DFT results

tetragonal Cu2ZnGeTe4 in I-4, No. 82, temperature: 300, doping: 20; DFT (r2SCAN); n-type Nv*K* at room temperature and a carrier density of 10²⁰ cm⁻³ 1.7; n-type power factor anisotropy at room temperature (best-axis peak over worst-axis value at the same doping) 1.3; complexity factor (p-type, 10²⁰ carriers/cm³, 300 K) 1.7; p-type power factor anisotropy at room temperature (best-axis peak over worst-axis value at the same doping) 1.1; dual-sign Seebeck coefficient at room temperature -23 μV K⁻¹